cubic rhenium(VI) oxide, -1% biaxial strain in the (111) plane; DFT-LDA (remark: doubtful); density of states N(E) averaged over approximately EF ± 0.2 eV: 0.208 states/eV per atom